DFT results

Calculations on a 2D slab of Hg6O7Si2 with LDA yield an ionization energy of 4.98 eV.
Calculations on TaSSe in R3m with LAK yield a DOS near E_F (about ±0.2 eV) of 0.737 states/eV per atom and a Fermi-surface average of v_F of 2.716 10⁵ m/s.